DFT results

formula	space group	functional	net magnetic moment [μB per atom]
Sr4FePtO8	No. 65	PBEsol	0.3